First-principles data

DD-r²SCAN predicts that Hf on the Al site neighboring O on the N site in wurtzite aluminium nitride (charge-state-specific ground-state geometry) (remark: not checked against measurements) has a lowest principal value of the force dipole tensor at defect charge q = 0 (positive when it dilates the crystal) of 8.7 eV, a P_2 (q = 0), elastic dipole tensor eigenvalue with P_1 ≤ P_2 ≤ P_3 (positive for expansion) of 16.1 eV and a maximum eigenvalue of the elastic dipole tensor P_ij for q = 0 (positive = expansive) of 24.4 eV.

HSE06 predicts that interstitial S in InGaZnO4 in P2/m (with its cations ordered, in the lowest form on its migration path) (remark: a rival form or path lies close; not checked against measurements) has a lowest principal value of the force dipole tensor at defect charge q = 0 (positive when it dilates the crystal) of 18.4 eV, a P_2 (q = 0), elastic dipole tensor eigenvalue with P_1 ≤ P_2 ≤ P_3 (positive for expansion) of 20.5 eV and a maximum eigenvalue of the elastic dipole tensor P_ij for q = 0 (positive = expansive) of 34.8 eV.

DD-r²SCAN gives Sn on Ga's site in β-Ga2O3 in C2/m (in its lowest form at each charge) (remark: not checked against measurements) a lowest of the three principal elastic dipole components, charge +1, Fermi level pinned to the VBM (positive = lattice dilation) of 6.5 eV, a second-largest principal value of the elastic dipole tensor P_ij at q = +1 with the Fermi level at the valence band edge (positive sign for expansion) of 8.4 eV and a maximum eigenvalue of the elastic dipole tensor P_ij for q = +1 and E_F = E_VBM (positive = expansive) of 8.4 eV.

HSE06 gives the Si self-interstitial in beta-trisilicon tetranitride in P6₃/m, No. 176 (charge-state-specific ground-state geometry) (remark: the spin is unsure; not checked against measurements) a lowest principal value of the force dipole tensor at defect charge q = 0 (positive when it dilates the crystal) of 0.2 eV, a P_2 (q = 0), elastic dipole tensor eigenvalue with P_1 ≤ P_2 ≤ P_3 (positive for expansion) of 7.7 eV and a maximum eigenvalue of the elastic dipole tensor P_ij for q = 0 (positive = expansive) of 16.9 eV.

DD-r²SCAN gives interstitial H in BN in F-43m (in its lowest form at each charge) (remark: not checked against measurements) a lowest principal value of the force dipole tensor at defect charge q = 0 (positive when it dilates the crystal) of 4.3 eV, a P_2 (q = 0), elastic dipole tensor eigenvalue with P_1 ≤ P_2 ≤ P_3 (positive for expansion) of 4.3 eV and a maximum eigenvalue of the elastic dipole tensor P_ij for q = 0 (positive = expansive) of 30.7 eV.

r2SCAN predicts that B on Si's site next to C on Si's site in α-quartz SiO2 in P3221 (in its lowest form at each charge) (remark: the supercell may bias an open shell's anisotropy; not checked against measurements) has a lowest principal value of the force dipole tensor at defect charge q = 0 (positive when it dilates the crystal) of -7.0 eV, a P_2 (q = 0), elastic dipole tensor eigenvalue with P_1 ≤ P_2 ≤ P_3 (positive for expansion) of -0.2 eV and a maximum eigenvalue of the elastic dipole tensor P_ij for q = 0 (positive = expansive) of 1.5 eV.

r2SCAN predicts that interstitial Co in α-aluminium oxide in R3̄c, No. 167 (in the lowest-lying minimum on its diffusion path) (remark: the supercell may bias an open shell's anisotropy; not checked against measurements) has a lowest of the three principal elastic dipole components, charge +1, Fermi level pinned to the VBM (positive = lattice dilation) of 11.3 eV, a second-largest principal value of the elastic dipole tensor P_ij at q = +1 with the Fermi level at the valence band edge (positive sign for expansion) of 11.3 eV and a maximum eigenvalue of the elastic dipole tensor P_ij for q = +1 and E_F = E_VBM (positive = expansive) of 26.4 eV.

r2SCAN gives interstitial B in diamond cubic elemental silicon in Fd3̄m, No. 227 (charge-state-specific ground-state geometry) a lowest of the three principal elastic dipole components, charge +1, Fermi level pinned to the VBM (positive = lattice dilation) of -3.8 eV, a second-largest principal value of the elastic dipole tensor P_ij at q = +1 with the Fermi level at the valence band edge (positive sign for expansion) of -1.4 eV and a maximum eigenvalue of the elastic dipole tensor P_ij for q = +1 and E_F = E_VBM (positive = expansive) of -1.4 eV.